Simulation summary

With DFT-PBEsol, we obtain for GB diffusion of Mg in bcc Mo (along the Σ5(310)[001] STGB) (remark: the same calculation in r2SCAN missed its lab check) a ΔE_sub of Mg relative to the most stable Mg state there of 0.00 eV, an energy of the Mg_Mo–v_Mo pair above the most favourable Mg configuration there of 1.10 eV and a relative energy of the Mg interstitial or interstitialcy, referenced to the most stable Mg state there of 1.90 eV.